{"compound": "hydroxyl-terminated α-Al2O3(0001) (15.3 μ-OH/nm²)", "system": "band of the Al-O stretch of OH bonded to two Al (mixed with the antisymmetric Si-C stretch of CH3 bonded to Si; 2 modes per cell) at the reacting site before the step O-H* + O-SiMe2(NMe2)* → (O)2SiMe2* + HNMe2 (earlier: SiMe2(NMe2)2 binds at O-H and loses NMe2 as HNMe2), 1.4 nm² cell", "method": "r2SCAN+rVV10", "remark": "such values missed their lab check in r2SCAN+rVV10", "harmonic wavenumber of the band's lowest mode [cm-1]": 661, "harmonic wavenumber of the band's highest mode [cm-1]": 666}